Relaxed structures from a DFT study of an adlayer of CH on Al/Cu-terminated η2-CuAl(001) (axes b < c < a)

They can include metastable forms and reference structures, such as a clean host or a free molecule. Learned potentials proposed many of the starting structures, and made any amorphous part.

A slab (Al60C13Cu55H13), relaxed in rev-vdW-DF2 with the first 80 atoms held:
141
Lattice="11.861 0 0 -5.7262 10.3872 0 0 0 27.5" pbc="T T F"
Al 3.222 1.439 6
Cu 5.719 1.651 6.026
Al -0.295 3.516 6
Cu 2.202 3.728 6.026
Al 8.048 5.594 6
Cu -1.315 5.806 6.026
Al 4.531 7.671 6
Cu 7.028 7.883 6.026
Al 1.013 9.749 6
Cu 3.511 9.961 6.026
Al 8.217 1.863 6.053
Al 4.699 3.94 6.053
Al 1.182 6.018 6.053
Al -2.335 8.095 6.053
Al 6.008 10.173 6.053
Cu 1.074 1.818 7.314
Cu 9.417 3.895 7.314
Cu 5.9 5.973 7.314
Cu 2.382 8.05 7.314
Cu -1.135 10.128 7.314
Cu 10.333 1.429 7.399
Cu 6.815 3.507 7.399
Cu 3.298 5.584 7.399
Cu -0.219 7.662 7.399
Cu -3.737 9.739 7.399
Al 5.745 1.694 8.638
Al 2.228 3.772 8.638
Al -1.29 5.849 8.638
Al 7.054 7.926 8.638
Al 3.536 10.004 8.638
Al 2.954 0.985 8.86
Al -0.563 3.063 8.86
Al 7.78 5.14 8.86
Al 4.263 7.217 8.86
Al 0.745 9.295 8.86
Al 0.163 0.276 9.083
Al 8.507 2.353 9.083
Al 4.989 4.431 9.083
Al 1.472 6.508 9.083
Al -2.046 8.586 9.083
Cu 7.436 0.541 10.321
Cu 3.919 2.618 10.321
Cu 0.401 4.696 10.321
Cu -3.116 6.773 10.321
Cu 5.227 8.851 10.321
Cu 4.834 0.152 10.406
Cu 1.317 2.229 10.406
Cu -2.201 4.307 10.406
Cu 6.143 6.384 10.406
Cu 2.625 8.462 10.406
Al 9.552 0.107 11.668
Cu 0.189 0.319 11.694
Al 2.686 0.531 11.72
Al 6.035 2.185 11.668
Cu 8.532 2.397 11.694
Al -0.832 2.608 11.72
Al 2.517 4.262 11.668
Cu 5.015 4.474 11.694
Al 7.512 4.686 11.72
Al -1 6.34 11.668
Cu 1.497 6.551 11.694
Al 3.995 6.763 11.72
Al -4.518 8.417 11.668
Cu -2.02 8.629 11.694
Al 0.477 8.841 11.72
Cu 7.404 0.486 12.982
Cu 3.886 2.564 12.982
Cu 0.369 4.641 12.982
Cu -3.148 6.718 12.982
Cu 5.195 8.796 12.982
Cu 4.802 0.097 13.067
Cu 1.284 2.175 13.067
Cu -2.233 4.252 13.067
Cu 6.111 6.33 13.067
Cu 2.593 8.407 13.067
Al 0.214 0.362 14.305
Al 8.557 2.44 14.305
Al 5.04 4.517 14.305
Al 1.523 6.595 14.305
Al -1.995 8.672 14.305
Al 5.758 1.728 14.521
Al 2.281 3.789 14.54
Al 7.018 7.943 14.636
Al 3.532 9.986 14.619
Al 2.953 1.005 14.69
Al -0.567 2.999 14.657
Al 7.789 5.185 14.715
Al 4.278 7.262 14.692
Al 0.746 9.299 14.713
Al -1.296 5.692 14.758
Cu 7.569 0.875 15.887
Cu 6.733 3.406 15.917
Cu 3.234 5.502 15.921
Cu -2.937 7.12 15.86
Cu 10.154 1.297 16.045
Cu 4.183 2.934 15.994
Cu -0.205 7.459 16.012
Cu 5.367 9.101 16.029
Cu 0.644 4.816 16.118
Cu -3.902 9.685 16.079
Cu -1.387 3.667 16.985
Cu 3.26 0.947 17.235
Al 5.215 6.332 17.246
Cu 0.932 9.389 17.284
C 6.495 4.804 17.423
Al -1.829 8.81 17.439
Al 5.85 1.595 17.758
C 0.659 3.572 17.826
Al 2.559 3.907 17.791
Al 0.289 1.627 17.863
C 4.039 2.593 17.95
Al -1.499 6.245 17.915
C 1.522 0.147 18.035
C 10.25 1.437 18.029
C 3.316 5.715 17.975
H 5.735 4.385 18.132
C 0.183 7.22 18.051
Al 2.112 7.215 18.14
C -0.831 10.316 18.103
Al 7.875 3.57 18.198
Cu 7.769 6.147 18.267
Cu 4.458 8.651 18.447
Al 8.563 0.595 18.465
C -2.465 4.696 18.473
Al -4.474 8.683 18.507
C 2.551 9.064 18.643
H 10.094 2.345 18.656
H 0.326 4.098 18.745
C 5.971 7.427 18.712
C -2.801 7.652 18.746
H 4.016 5.582 18.826
H 2.275 0.284 18.854
H -0.076 7.914 18.881
C 7.286 1.963 19.041
H 4.394 2.677 18.998
H -0.863 10.278 19.215
H -2.142 4.554 19.529
H 5.767 6.997 19.714
H 2.128 9.055 19.678
H -2.451 7.58 19.798
H 6.927 1.968 20.085

A slab (Al60C13Cu55H13), relaxed in rev-vdW-DF2 with the first 80 atoms held:
141
Lattice="11.861 0 0 -5.7262 10.3872 0 0 0 27.5" pbc="T T F"
Al 3.222 1.439 6
Cu 5.719 1.651 6.026
Al -0.295 3.516 6
Cu 2.202 3.728 6.026
Al 8.048 5.594 6
Cu -1.315 5.806 6.026
Al 4.531 7.671 6
Cu 7.028 7.883 6.026
Al 1.013 9.749 6
Cu 3.511 9.961 6.026
Al 8.217 1.863 6.053
Al 4.699 3.94 6.053
Al 1.182 6.018 6.053
Al -2.335 8.095 6.053
Al 6.008 10.173 6.053
Cu 1.074 1.818 7.314
Cu 9.417 3.895 7.314
Cu 5.9 5.973 7.314
Cu 2.382 8.05 7.314
Cu -1.135 10.128 7.314
Cu 10.333 1.429 7.399
Cu 6.815 3.507 7.399
Cu 3.298 5.584 7.399
Cu -0.219 7.662 7.399
Cu -3.737 9.739 7.399
Al 5.745 1.694 8.638
Al 2.228 3.772 8.638
Al -1.29 5.849 8.638
Al 7.054 7.926 8.638
Al 3.536 10.004 8.638
Al 2.954 0.985 8.86
Al -0.563 3.063 8.86
Al 7.78 5.14 8.86
Al 4.263 7.217 8.86
Al 0.745 9.295 8.86
Al 0.163 0.276 9.083
Al 8.507 2.353 9.083
Al 4.989 4.431 9.083
Al 1.472 6.508 9.083
Al -2.046 8.586 9.083
Cu 7.436 0.541 10.321
Cu 3.919 2.618 10.321
Cu 0.401 4.696 10.321
Cu -3.116 6.773 10.321
Cu 5.227 8.851 10.321
Cu 4.834 0.152 10.406
Cu 1.317 2.229 10.406
Cu -2.201 4.307 10.406
Cu 6.143 6.384 10.406
Cu 2.625 8.462 10.406
Al 9.552 0.107 11.668
Cu 0.189 0.319 11.694
Al 2.686 0.531 11.72
Al 6.035 2.185 11.668
Cu 8.532 2.397 11.694
Al -0.832 2.608 11.72
Al 2.517 4.262 11.668
Cu 5.015 4.474 11.694
Al 7.512 4.686 11.72
Al -1 6.34 11.668
Cu 1.497 6.551 11.694
Al 3.995 6.763 11.72
Al -4.518 8.417 11.668
Cu -2.02 8.629 11.694
Al 0.477 8.841 11.72
Cu 7.404 0.486 12.982
Cu 3.886 2.564 12.982
Cu 0.369 4.641 12.982
Cu -3.148 6.718 12.982
Cu 5.195 8.796 12.982
Cu 4.802 0.097 13.067
Cu 1.284 2.175 13.067
Cu -2.233 4.252 13.067
Cu 6.111 6.33 13.067
Cu 2.593 8.407 13.067
Al 0.214 0.362 14.305
Al 8.557 2.44 14.305
Al 5.04 4.517 14.305
Al 1.523 6.595 14.305
Al -1.995 8.672 14.305
Al -1.264 5.847 14.519
Al 5.732 1.663 14.62
Al 2.174 3.769 14.591
Al 7.085 7.906 14.572
Al 3.527 10.028 14.601
Al 2.947 0.987 14.725
Al -0.583 3.056 14.702
Al 7.799 5.118 14.685
Al 4.275 7.231 14.704
Al 0.767 9.322 14.704
Cu 5.439 9.163 15.838
Cu 3.25 5.443 15.95
Cu -2.871 7.012 15.93
Cu -0.227 7.5 15.93
Cu 7.625 0.85 15.99
Cu 4.003 2.856 15.951
Cu 6.555 3.494 15.986
Cu 0.502 4.995 16
Cu -3.796 9.607 15.978
Cu 10.381 1.287 16.096
Cu 7.553 5.45 17.187
Cu 4.447 7.54 17.295
Cu 2.934 1.07 17.445
Al 7.258 7.86 17.637
Al 8.026 2.669 17.734
Al 1.929 3.75 17.712
Al 5.022 4.937 17.705
Al 1.944 6.833 17.679
Al -1.684 8.543 17.725
Al 3.487 10.067 17.656
Al 5.614 1.447 17.8
Al -1.711 5.279 17.774
C 0.183 7.658 17.887
C 0.127 4.671 17.952
C -3.956 9.63 18.023
C 7.526 0.779 18.089
C 6.067 3.341 18.086
C 3.097 5.224 18.068
C -2.753 6.9 18.108
C 10.599 0.949 18.197
Cu -0.552 2.849 18.223
C 5.972 6.565 18.206
Cu 0.954 9.394 18.158
C 2.925 8.379 18.38
C -1.039 10.245 18.409
Al 0.557 0.578 18.536
C 9.429 3.654 18.527
C 1.578 2.172 18.734
H -0.246 7.168 18.782
H 0.506 5.142 18.882
H -3.252 9.561 18.873
H 9.942 1.296 19.02
H 6.546 3.678 19.037
H 3.444 5.688 19.015
H 7.861 0.899 19.146
H -3.251 6.753 19.089
H 6.011 6.568 19.32
H 3.071 8.312 19.477
H -1.203 10.34 19.505
H 9.348 3.802 19.625
H 1.911 2.517 19.733

A slab (Al60C13Cu55H13), relaxed in rev-vdW-DF2 with the first 80 atoms held:
141
Lattice="11.861 0 0 -5.7262 10.3872 0 0 0 27.5" pbc="T T F"
Al 3.222 1.439 6
Cu 5.719 1.651 6.026
Al -0.295 3.516 6
Cu 2.202 3.728 6.026
Al 8.048 5.594 6
Cu -1.315 5.806 6.026
Al 4.531 7.671 6
Cu 7.028 7.883 6.026
Al 1.013 9.749 6
Cu 3.511 9.961 6.026
Al 8.217 1.863 6.053
Al 4.699 3.94 6.053
Al 1.182 6.018 6.053
Al -2.335 8.095 6.053
Al 6.008 10.173 6.053
Cu 1.074 1.818 7.314
Cu 9.417 3.895 7.314
Cu 5.9 5.973 7.314
Cu 2.382 8.05 7.314
Cu -1.135 10.128 7.314
Cu 10.333 1.429 7.399
Cu 6.815 3.507 7.399
Cu 3.298 5.584 7.399
Cu -0.219 7.662 7.399
Cu -3.737 9.739 7.399
Al 5.745 1.694 8.638
Al 2.228 3.772 8.638
Al -1.29 5.849 8.638
Al 7.054 7.926 8.638
Al 3.536 10.004 8.638
Al 2.954 0.985 8.86
Al -0.563 3.063 8.86
Al 7.78 5.14 8.86
Al 4.263 7.217 8.86
Al 0.745 9.295 8.86
Al 0.163 0.276 9.083
Al 8.507 2.353 9.083
Al 4.989 4.431 9.083
Al 1.472 6.508 9.083
Al -2.046 8.586 9.083
Cu 7.436 0.541 10.321
Cu 3.919 2.618 10.321
Cu 0.401 4.696 10.321
Cu -3.116 6.773 10.321
Cu 5.227 8.851 10.321
Cu 4.834 0.152 10.406
Cu 1.317 2.229 10.406
Cu -2.201 4.307 10.406
Cu 6.143 6.384 10.406
Cu 2.625 8.462 10.406
Al 9.552 0.107 11.668
Cu 0.189 0.319 11.694
Al 2.686 0.531 11.72
Al 6.035 2.185 11.668
Cu 8.532 2.397 11.694
Al -0.832 2.608 11.72
Al 2.517 4.262 11.668
Cu 5.015 4.474 11.694
Al 7.512 4.686 11.72
Al -1 6.34 11.668
Cu 1.497 6.551 11.694
Al 3.995 6.763 11.72
Al -4.518 8.417 11.668
Cu -2.02 8.629 11.694
Al 0.477 8.841 11.72
Cu 7.404 0.486 12.982
Cu 3.886 2.564 12.982
Cu 0.369 4.641 12.982
Cu -3.148 6.718 12.982
Cu 5.195 8.796 12.982
Cu 4.802 0.097 13.067
Cu 1.284 2.175 13.067
Cu -2.233 4.252 13.067
Cu 6.111 6.33 13.067
Cu 2.593 8.407 13.067
Al 0.214 0.362 14.305
Al 8.557 2.44 14.305
Al 5.04 4.517 14.305
Al 1.523 6.595 14.305
Al -1.995 8.672 14.305
Al -1.26 5.852 14.533
Al 5.741 1.658 14.585
Al 2.238 3.695 14.638
Al 7.077 7.896 14.589
Al 3.512 10.047 14.595
Al -0.576 3.048 14.697
Al 7.824 5.172 14.715
Al 4.287 7.24 14.731
Al 0.761 9.33 14.727
Al 2.992 0.981 14.766
Cu 5.421 9.183 15.828
Cu 6.616 3.501 15.871
Cu 3.201 5.468 15.915
Cu 7.613 0.881 16.011
Cu 0.536 4.976 15.969
Cu -2.836 7.065 15.951
Cu -0.196 7.482 15.966
Cu -3.807 9.566 15.994
Cu 10.364 1.292 16.09
Cu 4.106 2.773 16.209
Cu 2.432 1.251 17.289
Cu 7.765 5.348 17.289
Al 5.091 4.983 17.376
Cu 4.594 7.564 17.369
Al 3.443 10.061 17.623
Al 5.496 1.119 17.72
Al 1.907 3.734 17.693
Al -1.681 5.277 17.664
C 5.623 3.082 17.78
Al 7.396 7.817 17.811
Al 7.671 2.685 17.858
C 0.109 4.619 17.923
Al 2.136 6.839 17.851
C 0.338 7.514 17.932
Al -1.506 8.339 17.908
C 3.146 5.16 18.023
C -4.046 9.704 18.014
C 7.45 0.723 18.102
C 10.481 0.983 18.193
Cu -0.701 2.863 18.184
C 6.093 6.439 18.168
C -2.717 6.869 18.267
C 9.132 3.778 18.381
Cu 1.04 9.268 18.368
C 3.1 8.389 18.488
C -0.919 9.987 18.648
Al 0.392 0.544 18.665
H -3.168 9.738 18.692
C 1.285 2.235 18.785
H 5.373 3.437 18.811
H 0.521 5.078 18.841
H -0.117 6.96 18.777
H 3.707 5.416 18.945
H 9.786 1.361 18.967
H 7.887 0.92 19.111
H 6.047 6.307 19.273
H -3.074 6.573 19.274
H 9.097 4.072 19.455
H 3.374 8.394 19.56
H 1.623 2.675 19.744
H -1.074 10.176 19.728

A slab (Al60C14Cu55H14), relaxed in rev-vdW-DF2 with the first 80 atoms held:
143
Lattice="11.861 0 0 -5.7262 10.3872 0 0 0 27.5" pbc="T T F"
Al 3.222 1.439 6
Cu 5.719 1.651 6.026
Al -0.295 3.516 6
Cu 2.202 3.728 6.026
Al 8.048 5.594 6
Cu -1.315 5.806 6.026
Al 4.531 7.671 6
Cu 7.028 7.883 6.026
Al 1.013 9.749 6
Cu 3.511 9.961 6.026
Al 8.217 1.863 6.053
Al 4.699 3.94 6.053
Al 1.182 6.018 6.053
Al -2.335 8.095 6.053
Al 6.008 10.173 6.053
Cu 1.074 1.818 7.314
Cu 9.417 3.895 7.314
Cu 5.9 5.973 7.314
Cu 2.382 8.05 7.314
Cu -1.135 10.128 7.314
Cu 10.333 1.429 7.399
Cu 6.815 3.507 7.399
Cu 3.298 5.584 7.399
Cu -0.219 7.662 7.399
Cu -3.737 9.739 7.399
Al 5.745 1.694 8.638
Al 2.228 3.772 8.638
Al -1.29 5.849 8.638
Al 7.054 7.926 8.638
Al 3.536 10.004 8.638
Al 2.954 0.985 8.86
Al -0.563 3.063 8.86
Al 7.78 5.14 8.86
Al 4.263 7.217 8.86
Al 0.745 9.295 8.86
Al 0.163 0.276 9.083
Al 8.507 2.353 9.083
Al 4.989 4.431 9.083
Al 1.472 6.508 9.083
Al -2.046 8.586 9.083
Cu 7.436 0.541 10.321
Cu 3.919 2.618 10.321
Cu 0.401 4.696 10.321
Cu -3.116 6.773 10.321
Cu 5.227 8.851 10.321
Cu 4.834 0.152 10.406
Cu 1.317 2.229 10.406
Cu -2.201 4.307 10.406
Cu 6.143 6.384 10.406
Cu 2.625 8.462 10.406
Al 9.552 0.107 11.668
Cu 0.189 0.319 11.694
Al 2.686 0.531 11.72
Al 6.035 2.185 11.668
Cu 8.532 2.397 11.694
Al -0.832 2.608 11.72
Al 2.517 4.262 11.668
Cu 5.015 4.474 11.694
Al 7.512 4.686 11.72
Al -1 6.34 11.668
Cu 1.497 6.551 11.694
Al 3.995 6.763 11.72
Al -4.518 8.417 11.668
Cu -2.02 8.629 11.694
Al 0.477 8.841 11.72
Cu 7.404 0.486 12.982
Cu 3.886 2.564 12.982
Cu 0.369 4.641 12.982
Cu -3.148 6.718 12.982
Cu 5.195 8.796 12.982
Cu 4.802 0.097 13.067
Cu 1.284 2.175 13.067
Cu -2.233 4.252 13.067
Cu 6.111 6.33 13.067
Cu 2.593 8.407 13.067
Al 0.214 0.362 14.305
Al 8.557 2.44 14.305
Al 5.04 4.517 14.305
Al 1.523 6.595 14.305
Al -1.995 8.672 14.305
Al 5.678 1.662 14.587
Al 2.226 3.77 14.553
Al -1.285 5.774 14.588
Al 7.066 7.886 14.639
Al 3.495 9.995 14.639
Al 2.923 0.972 14.717
Al -0.559 3.029 14.717
Al 7.79 5.135 14.71
Al 4.288 7.26 14.71
Al 0.736 9.301 14.71
Cu 7.536 0.852 15.879
Cu 6.616 3.383 15.943
Cu 3.246 5.496 15.937
Cu -2.892 7.011 15.879
Cu -0.231 7.427 15.943
Cu 5.457 9.239 15.862
Cu 4.006 2.919 15.983
Cu 0.622 4.917 15.984
Cu 10.174 1.347 16.089
Cu -3.732 9.559 16.09
Cu 4.5 7.612 17.251
Al 5.096 5.139 17.649
Al 2.045 6.944 17.651
Al 5.558 1.274 17.761
Al 8.126 2.61 17.764
Al 2.188 3.705 17.791
Al -1.565 5.481 17.761
Al -1.634 8.375 17.766
C 4.023 2.48 17.906
C 6.575 3.925 17.892
C 0.232 4.718 17.907
C 0.267 7.651 17.892
Al 7.449 7.848 17.868
Al 3.279 10.31 17.866
Cu 2.868 0.948 18.01
Cu -0.553 2.968 18.012
C 3.166 5.358 18.09
C 10.475 1.126 18.151
Cu 7.785 5.398 18.244
Cu 0.971 9.421 18.245
C -4.07 9.716 18.151
C 5.982 6.74 18.363
C 3.021 8.491 18.363
C 7.375 0.95 18.532
C 9.33 3.918 18.453
C -2.726 6.916 18.533
C -1.07 10.06 18.454
Al 0.381 0.643 18.569
C 1.353 2.284 18.841
H 4.099 3.065 18.841
H 6.302 3.385 18.822
H 0.707 5.069 18.842
H -0.075 7.15 18.821
H 9.955 1.601 19.012
H 3.47 5.869 19.026
H -3.402 9.491 19.012
H 5.789 6.825 19.454
H 3.191 8.365 19.454
H 7.377 1.016 19.646
H 9.442 3.927 19.559
H -2.669 6.947 19.647
H -1.118 10.164 19.56
H 1.553 2.621 19.878
